Computed values

With PBEsol+D3(BJ), we obtain for orthorhombic antimony selenide (Pnma) (biaxial ε∥ = +2%, (100) plane) (remark: doubtful) a conduction-band effective mass of 0.29 m_e. In the lab, unstrained Sb2Se3 (Pnma) shows an electron mass of 2.2 m_e.

With LDA, we obtain for orthorhombic Cd₃F₂Br₂Cl₂ (Fmmm) (under uniaxial strain of +0.5% in the [001] direction) a conduction-band effective mass of 0.28 m_e.

Calculations on tetragonal Hf₂AlNaO₆ (P4/mmm) with r2SCAN yield a conduction-band effective mass of 0.32 m_e.

With r2SCAN, we obtain for orthorhombic Al₅GaN₆ (Amm2) a conduction-band effective mass of 0.32 m_e.

With optB88-vdW, we obtain for orthorhombic AlBN₂ (Amm2) (P = 2 GPa) a conduction-band effective mass of 0.67 m_e.

Calculations on tetragonal ordered Mg₀.₂₅Hg₀.₂₅Zn₀.₅Te (P-4m2) (under uniaxial strain of -1.5% in the [100] direction) with PBE yield a conduction-band effective mass of 0.07 m_e.

Calculations on rhombohedral ordered CdS₀.₅Se₀.₅ (R3m) with vdW-DF yield a conduction-band effective mass of 0.08 m_e.

With GFN1-xTB (tight binding), we obtain for monoclinic ordered Si₂.₅Ge₀.₅N₄ (Pm) (biaxial ε∥ = +3%, (001) plane) a conduction-band effective mass of 1.04 m_e.

Calculations on monoclinic ordered WS₁.₇₅Te₀.₂₅ (Cm) with GLLB-SC yield a conduction-band effective mass of 0.55 m_e.

With r2SCAN, we obtain for orthorhombic Ti₂ZrPb₃O₉ (Pmm2) (biaxial ε∥ = +3%, (010) plane) (remark: doubtful) a conduction-band effective mass of 1.30 m_e.

Calculations on monoclinic ordered Cd₀.₂₅Zn₀.₇₅Te (Cm) (biaxial ε∥ = -0.75%, (001) plane) with WC yield a conduction-band effective mass of 0.08 m_e.

With SCAN, we obtain for trigonal AlGa₂PAs₂ (P3m1) (biaxial ε∥ = +1.5%, (11-20) plane) a conduction-band effective mass of 0.07 m_e.

With PBEsol, we obtain for Zn2GeSiN4 (Pc) (+2.25% biaxial strain in the (001) plane) a conduction-band effective mass of 0.24 m_e.

With PBE+D3, we obtain for anti-Ruddlesden-Popper Sr4P2O (I4/mmm) (+1.5% biaxial strain in the (001) plane) a conduction-band effective mass of 0.26 m_e.

With LDA (VWN), we obtain for a sheet of ordered PbS₀.₅Se₀.₅ (in-plane strain: +1%, biaxial) (remark: doubtful) a conduction-band effective mass of 0.14 m_e.

Calculations on orthorhombic ordered Sr₀.₅Ca₀.₅ZrO₃ (Cmmm) with PBE yield a conduction-band effective mass of 0.55 m_e.

Calculations on rhombohedral SnCdS₂ (R3m) (under uniaxial strain of -0.75% in the [1-100] direction) with LDA (remark: doubtful: the gap is so narrow that the bands may be inverted) yield a conduction-band effective mass of 0.34 m_e.

With PBE+U, we obtain for trigonal strontium cerate (P3m1) (remark: doubtful) a conduction-band effective mass of 7.56 m_e.

With PBE, we obtain for tetragonal vanadium(II) fluoride (P4₂/mnm) (biaxial ε∥ = +0.5%, (001) plane) a conduction-band effective mass of 0.56 m_e.

Calculations on orthorhombic Sn₂PbBaO₆ (Pmm2) with PBE yield a conduction-band effective mass of 0.22 m_e.

Calculations on rhombohedral ordered CdS₀.₆Se₀.₄ (R3m) (+1.5% [0001] uniaxial strain, lateral dimensions fixed) with PBEsol yield a conduction-band effective mass of 0.08 m_e.

Calculations on hexagonal B₂NP (P-6m2) with rev-vdW-DF2 yield a conduction-band effective mass of 0.29 m_e.

With PBEsol, we obtain for a sheet of gallium(II) sulfide (keeping the GaSe lattice) a conduction-band effective mass of 0.19 m_e.

Calculations on trigonal Ti₂Si₃C₅ (P3m1) with PBE yield a conduction-band effective mass of 0.83 m_e.